First-principles data

crystal  symmetry  system  theory  remark  top optical phonon [cm-1]
K2HfCl4Br2  I4/m  on the lattice of Rb2HfCl4Br2  r2SCAN meta-GGA  without LO-TO splitting  309
tetragonal WO₃  P4/ncc  uniaxial strain ∥ [110]: -3%  r2SCAN meta-GGA  without LO-TO splitting  1086